compound  symmetry  functional  electron mass (along a) [m_e]  electron mass (along b) [m_e]  electron mass (along c) [m_e]
RbAlF4  Pmmn  DFT-r2SCAN  0.50  0.50  0.51